Formula & System & Theory & Remark & Average Cl–In ICOHP of added Cl bonded to 3 In [eV] & Mean Cl-In bond order (ICOBI) for added Cl bonded to 3 In \\
\hline
originally adsorbate-free bixbyite In$_{2}$O$_{3}$(111) following oxygen-to-chlorine exchange (3.4 O removed per nm², 2 Cl added per O removed) & in-plane supercell area: 1.78 nm2 & r2SCAN+rVV10 & a rebuilt layer, which a real surface needn't reach; from a provisional projection & -2.56 & 0.35 \\